crystal & system & theory & remark & transition-state energy (relative to the separated reactants) [eV] \\
\hline
amorphous SiO2 with 4.1 OH/nm² & reaction O-H* + HfCp(OMe)3 → O-Hf(OMe)3* + CpH (HfCp(OMe)3 = (cyclopentadienyl)trimethoxohafnium), surface cell area 1.45 nm² & HSE06-D3(BJ)//r2SCAN+rVV10 & r2SCAN+rVV10 missed its lab check on barriers; one patch of a glass that a learned potential made; the reference surface relaxed to a lower form; the slab has a lower form & -0.25 \\